DFT results

Rb4IBr3 [Cmmm] / r2SCAN+rVV10 / me*: 0.38 m_e
MgV8(PO4)12 [P1] / r2SCAN+U / me*: 24.00 m_e
Rb2Li3I5 [C2/m] / r2SCAN+rVV10 / me*: 0.32 m_e
triclinic C12H8N2O9P2VZn2 [P-1, #2] / r2SCAN+rVV10 / me*: 6.70 m_e
monoclinic C12H12CaN2O8 [P21/c, #14] / r2SCAN+rVV10 / me*: 3.90 m_e
monoclinic Cs3LaY2Se6 [C2/m, #12] / r2SCAN+rVV10 / me*: 0.52 m_e
orthorhombic TlInCl2 [Amm2, #38] / r2SCAN+rVV10 / me*: 0.37 m_e
orthorhombic KSrCrO4 [Pnma, #62] / r2SCAN+U / me*: 4.90 m_e